DFT results

crystal & symmetry & system & theory & remark & formation enthalpy [eV per atom] \\
\hline
trigonal ZrTiVN$_3$ & P-3m1 & P-3m1 order with 33% unlike pairs & PET-OMAD-S (machine-learned potential) & - & -1.65 \\
tetragonal Sr$_3$HfTiO$_7$ & I4mm & - & WC & doubtful: it includes the strain energy of another functional's geometry & -3.38 \\
rhombohedral CaNS$_3$ & R-3 & - & vdW-DF-cx & doubtful: it includes the strain energy of another functional's geometry & -0.71 \\
tetragonal Cs$_2$LiBiI$_6$ & P4/mmm & - & DFT-PBE & - & -1.30 \\